Calculations on interstitial titanium in beta-Si3N4 (charge 0, spin 1, about Ci symmetry, nucleus: N with 3 Si at 1.73 to 1.74 Å, 3.29 Å from the atom with the most spin, mean of 2 alike) with r2SCAN on HSE06 geometries (remark: this charge is never the stable one; in a test radical the isotropic part was over 25% off the all-electron value) yield an isotropic ¹⁴N hyperfine coupling a of 3.39 MHz and an axial ¹⁴N hyperfine coupling b (A∥ = a + 2b) of 0.49 MHz.

With DD-PBE0 on HSE06 geometries, we obtain for a substitutional arsenic impurity at the nitrogen site in wurtzite GaN in P6_3mc (charge +1, spin 1/2, about C1 symmetry, nucleus: N with 4 Ga at 1.91 to 1.97 Å, 3.23 Å from the atom with the most spin) an isotropic ¹⁴N hyperfine coupling a of 7.49 MHz, an axial ¹⁴N hyperfine coupling b (A∥ = a + 2b) of 5.25 MHz, a quadrupole coupling eQVzz/h of ¹⁴N of -0.47 MHz and a net spin on the atom (in its Voronoi cell) of 0.098 electrons.

With DD-PBE0 on HSE06 geometries, we obtain for C on N's site in wurtzite AlN in P63mc (charge +1, spin 1, about C1 symmetry, nucleus: N with 4 Al at 1.87 to 1.91 Å, 3.09 Å from the atom with the most spin, mean of 3 alike) an isotropic ¹⁴N hyperfine coupling a of 2.05 MHz, an axial ¹⁴N hyperfine coupling b (A∥ = a + 2b) of 1.90 MHz, a quadrupole coupling eQVzz/h of ¹⁴N of 0.46 MHz and a net spin on the atom (in its Voronoi cell) of 0.065 electrons.